r²SCAN run on TaPdGa (space group F-43m) finished: net magnetic moment = 0.00 μB/atom
r2SCAN+rVV10 run on TlSbS2 (space group R-3m) finished: net magnetic moment = 0.00 μB/atom
r²SCAN run on VCrReMn (space group P4/nmm) finished: net magnetic moment = 0.15 μB/atom
r²SCAN run on Ba2CuRuO6 (space group I4/mmm) finished: net magnetic moment = 0.00 μB/atom
r2SCAN+rVV10 run on niobium(III) iodide (space group Cc) (remark: the magnetic order is undecided) finished: net magnetic moment = 0.25 μB/atom
HSEsol run on CuAlSi2As4 (space group I-4) finished: net magnetic moment = 0.00 μB/atom
r²SCAN run on Sc3Hf8Cu8 (space group I4/mmm) finished: net magnetic moment = 0.00 μB/atom
r2SCAN+rVV10 run on Th3Sn2Se8 (space group R-3m) finished: net magnetic moment = 0.00 μB/atom
PBE run on Th2PuAl2 (space group P4/mbm) finished: net magnetic moment = 0.00 μB/atom
r²SCAN run on YbCuAs (space group P63/mmc) finished: net magnetic moment = 0.00 μB/atom
r²SCAN run on Fe3AlGe2 (space group P6/mmm) finished: net magnetic moment = 0.00 μB/atom
r2SCAN+rVV10 run on SrCaSn2N4 (space group R-3m) finished: net magnetic moment = 0.00 μB/atom
PBE run on Li2Ni3Al7 (space group P-3m1) finished: net magnetic moment = 0.00 μB/atom
r²SCAN run on CaAg2Zn2 (space group I4/mmm) finished: net magnetic moment = 0.00 μB/atom
PBE run on Cs4Pt3Cr3S8 (space group Cmm2) finished: net magnetic moment = 0.00 μB/atom
r2SCAN+U run on BaSrCrF6 (space group Pmmm) finished: net magnetic moment = 0.00 μB/atom
r²SCAN run on Cs2Hg3Sn2 (space group P-43m) finished: net magnetic moment = 0.00 μB/atom
r2SCAN+rVV10 run on scheelite-type potassium metaperiodate finished: net magnetic moment = 0.00 μB/atom
r²SCAN run on KPb3 (space group Pm-3m) finished: net magnetic moment = 0.00 μB/atom
HSE06 run on plutonium(IV) fluoride (space group P-421c) finished: net magnetic moment = 0.80 μB/atom
r²SCAN run on Ca2Ni3Cu (space group R-3m) finished: net magnetic moment = 0.00 μB/atom
r²SCAN run on Ba2OS (space group Pnma) finished: net magnetic moment = 0.00 μB/atom
PBE run on MgNiB (space group Pnma) finished: net magnetic moment = 0.00 μB/atom
r²SCAN run on MgCoRuSb (space group F-43m) finished: net magnetic moment = 0.00 μB/atom